## ruthenium germanide (Ru3Ge7) [Im-3m], neutral Ge vacancy (4-fold site), 40 atoms per supercell
BEEF-vdW results
density of states within about 0.4 eV of the Fermi level: 0.479 states/eV per atom

## phi-AgIn2 [I4/mcm]
HSE12s results
density of states within about 0.4 eV of the Fermi level: 0.357 states/eV per atom

## Mo3Rh intermetallic [Pm-3n]
DFT-LDA results
density of states within about 0.4 eV of the Fermi level: 1.139 states/eV per atom

## strontium rhodium aluminum silicide (SrRhAl4Si2) [P4/mmm], Ag replacing Rh, 12.5% Ag substitution
r2SCAN meta-GGA results
density of states within about 0.4 eV of the Fermi level: 0.229 states/eV per atom

## Ca4Au5In intermetallic [P4/mmm], neutral Au on the Ca site (14-fold site), 40 atoms per supercell
r2SCAN meta-GGA results
density of states within about 0.4 eV of the Fermi level: 0.480 states/eV per atom

## Fe14CoNi intermetallic [I4/mmm]
WC results
density of states within about 0.4 eV of the Fermi level: 0.975 states/eV per atom
spin polarisation near the Fermi level: 8.29 %
largest spin moment on one atom: 2.403 μB

## Ta4Cr3 [Cmmm], Nb substituting for Ta (15-fold site), 1 in 16
DFT (PBEsol) results
density of states within about 0.4 eV of the Fermi level: 0.855 states/eV per atom

## titanium indium nitride (Ti6In2N) [P4/mmm], Pb replacing In, 1/8 substitution
r2SCAN meta-GGA results
density of states within about 0.4 eV of the Fermi level: 1.098 states/eV per atom

## tin platinum selenide (SnPt3Se8) [P-3m1], neutral Se vacancy (site 1 of 4), 36 atoms per supercell
HSE12 results
density of states within about 0.4 eV of the Fermi level: 0.159 states/eV per atom

## Hf2Ti2Mn3Ir intermetallic [Pmmm]
DFT-LDA results
density of states within about 0.4 eV of the Fermi level: 0.967 states/eV per atom
spin polarisation near the Fermi level: -14.43 %
largest spin moment on one atom: 0.291 μB

## TiPtAu intermetallic [I4mm], neutral Ti on the Au site, 27 atoms per supercell
DFT (PBEsol) results
density of states within about 0.4 eV of the Fermi level: 0.695 states/eV per atom

## HfZr9Ga6O2 [P1], far pair
HSE06 hybrid DFT results
density of states within about 0.4 eV of the Fermi level: 0.419 states/eV per atom

## lanthanum iron ruthenium germanide (LaFeRuGe2) [I-4m2], neutral C interstitial, 25 atoms per supercell
HSE06 hybrid DFT results
density of states within about 0.4 eV of the Fermi level: 0.360 states/eV per atom

## lanthanum copper aluminum silicide (La3CuAl3Si2) [P-62m]
DFT-LDA results
density of states within about 0.4 eV of the Fermi level: 0.460 states/eV per atom

## Al3RhSc2Si2Y [Amm2], neutral Si vacancy, 36 atoms per supercell
DFT (PBEsol) results
density of states within about 0.4 eV of the Fermi level: 0.396 states/eV per atom

## AgCuZn2 intermetallic [I-4m2], neutral Zn vacancy (site 2 of 2), 36 atoms per supercell
r²SCAN+D4 results
density of states within about 0.4 eV of the Fermi level: 0.239 states/eV per atom

## Sc2ZrNi4Si4 [Immm]
AM05 results
density of states within about 0.4 eV of the Fermi level: 0.528 states/eV per atom

## Pd3Au12In intermetallic [P4/mmm], neutral Pd vacancy (site 2 of 2), 32 atoms per supercell
HSE06 hybrid DFT results
density of states within about 0.4 eV of the Fermi level: 0.230 states/eV per atom

## HfTa2Si2 [P4/mbm]
vdW-DF-C09 results
density of states within about 0.4 eV of the Fermi level: 0.295 states/eV per atom

## MnCo3PtNi3 intermetallic [Pmm2], Al replacing Co (next to 4 Co, 2 Mn, 4 Ni and 2 Pt), 1/12 substitution
DFT (PBEsol) results
density of states within about 0.4 eV of the Fermi level: 1.302 states/eV per atom
spin polarisation near the Fermi level: -24.92 %
net spin moment of the cell: 36.56 μB
largest spin moment on one atom: 2.861 μB

## TiRhCu4 intermetallic [F-43m]
HSE06 hybrid DFT results
density of states within about 0.4 eV of the Fermi level: 0.515 states/eV per atom

## calcium iridium copper nitride (Ca2IrCuN) [P4/mmm], neutral Ca vacancy, 30 atoms per supercell
HSE06 hybrid DFT results
density of states within about 0.4 eV of the Fermi level: 0.309 states/eV per atom

## Ni6CoPt [P-6m2]
PBEsol+SOC results
density of states within about 0.4 eV of the Fermi level: 1.524 states/eV per atom
largest spin moment on one atom: 1.862 μB
largest orbital moment on one atom, in size: 0.092 μB

## calcium scandium sulfide (CaScS2) [R-3m]
DFT-LDA results
density of states within about 0.4 eV of the Fermi level: 0.426 states/eV per atom